a-SiO2 with a surface OH coverage of 4.1 per nm², (cyclopentadienyl)tris(dimethylamido)hafnium adsorbed on a full inhibitor layer of benzotriazole (bound by benzotriazole + OH* → C6H4N3* + H2O; 2.1 per nm²), 1.45 nm² slab cell, gas phase at 10 Pa
functional: transition-state theory on optB88-vdW//r2SCAN+rVV10
remark: not checked against measurements; one patch of a glass that a learned potential made; the slab has a lower form; with estimated vibrations
log10 of the equilibrium fractional coverage by the intact molecule, ignoring reactions (250 °C): -3.0